Calculated properties

DFT (r2SCAN) gives oxygen vacancy in low-density amorphous InGaZnO₄ (5.53 g/cm³) (remark: a learned potential made the glass; not checked against measurements; the RPA puts such levels lower in energy; some of its traps are shallow in r2SCAN, and may ionise in a larger cell) a standard deviation over sites of the transition level (+2/0) of 0.26 eV, a standard deviation over sites of the transition level (+2/0, after any downhill hop at each charge) of 0.28 eV and a standard deviation over sites of the transition level (+2/0, with both charges kept at one site) of 0.28 eV.